PBEsol predicts that Mg₄NbS₅ (I4/m, no. 87) has a density of electronic states g(E) within roughly 0.4 eV on either side of the Fermi level of 0.457 states/eV per atom, a Voigt–Reuss–Hill shear modulus of 41.11 GPa, a VRH Young's modulus of 106.9 GPa, an elastic tensor component C11 of 161.4 GPa, an elastic tensor component C12 of 50.07 GPa and an elastic tensor component C13 of 40.74 GPa. HSE06 predicts that Ti2Pt2Ni2InAl (P-4m2) (+1% uniaxial strain along [001]) has a calculated band gap of 0.0 eV. PBEsol+SOC gives Co₃PtN (Pm3̄m, no. 221) a calculated band gap of 0.0 eV. PET-MAD-S 1.6 (machine-learned potential) gives RbLi5H4At2 (C222) a formation energy from the elements of -0.6 eV/atom. HSE06 gives ScPd₄CuGa₂ (P4/mmm, no. 123) (remark: without LO-TO splitting) an ω_max(Γ) of 280 cm-1. BLYP gives Zr₃TaC₄ (Cmmm, no. 65) a density of electronic states g(E) within roughly 0.2 eV on either side of the Fermi level of 0.227 states/eV per atom. rMS-RPBEl gives Ca3SbIBr2 (P4/mmm) a calculated band gap of 1.9 eV. SOGGA predicts that IrAu3 (I4/mmm) (on the lattice of IrPt3) has a calculated band gap of 0.0 eV. PBEsol predicts that ordered In₀.₂Al₀.₈P₀.₂As₀.₈ (R3m, no. 160) (uniaxial [0001] strain of +0.75%) (remark: doubtful) has an ε(0) of 12. HSE06 gives L12-ordered NiPt₃ (remark: doubtful) an average volume per atom of 14 Å³/atom. HSE06 gives pyrite-type platinum pernitride ((001)-plane biaxial strain: +2.4%) a calculated E_g (direct) of 1.954 eV. optB88-vdW gives LaPtIn₃ (I4mm, no. 107) a density of electronic states g(E) within roughly 0.2 eV on either side of the Fermi level of 0.481 states/eV per atom. RPA@r2SCAN gives V₂PdN (R3̄m, no. 166) a formation energy from the elements of -0.7 eV/atom. PBEsol predicts that ordered Cs₀.₂₅K₀.₇₅H (I4/mmm, no. 139) (at 3 GPa) has a lowest optical phonon frequency at Γ (imaginary shown as negative) of 37.80 cm-1, a mean clamped-ion dielectric constant of 3.184, a polarization-averaged long-wavelength refractive index of 1.784 and a birefringence (n_e − n_o) of -0.008. MACE-MPA-0 (machine-learned potential) predicts that Ba2CuNiGe6 (Amm2) (at 8 GPa) (remark: without LO-TO splitting) has an ω_max(Γ) of 248 cm-1. r2SCAN gives Pt₈NiPd (P4/m, no. 83) ((001)-plane biaxial strain: -1.6%) (remark: doubtful: the cells may be in different spin or electronic states, so their differences needn't come from the stated change) a net magnetization of 0.3 μ_B/atom. rVV10 predicts that PtAlO₂ (R3̄m, no. 166) has a calculated band gap of 0.0 eV. PBEsol predicts that ordered Mg₀.₅Zn₀.₅InF₃ (Fm3̄m, no. 225) has a formation energy from the elements of -2.4 eV/atom. PBEsol gives Ra2SrS3 (Immm) (remark: without LO-TO splitting) an ω_max(Γ) of 210 cm-1. PBEsol predicts that BaLaCu2As2 (P-3m1) has a lowest optical phonon frequency at Γ (imaginary shown as negative) of 76.92 cm-1, a ρ_ph(300 K) in the ab plane of 53.70 μΩ cm, a ρ_ph(300 K) along c of 432.9 μΩ cm, an electron-phonon coupling strength λ of 0.415 and a mean free path of electrons at room temperature of 3.521 nm. SevenNet-l3i5 (machine-learned potential) gives ordered MgSn₀.₅Si₀.₅As₂ (I4̄, no. 82) an elastic tensor component C44 of 21.12 GPa, a Voigt-Reuss-Hill Poisson ratio ν_VRH of 0.359, a polycrystalline P-wave velocity of 4.406 km s⁻¹, a transverse sound velocity v_t of the polycrystalline aggregate of 2.066 km s⁻¹ and an elastic Debye temperature θ_D of 232.5 K. LDA gives Al4CO4 (Cmc21) (+1% biaxial strain in the (001) plane, other dimensions held) a calculated band gap of 4.0 eV. HSE06 predicts that CuAgIn (Cc, no. 9) has a formation energy from the elements of 0.0 eV/atom. PBEsol predicts that AgAl₃As₂Te₂ (P4̄m2, no. 115) (remark: doubtful) has an ε(0) of 12.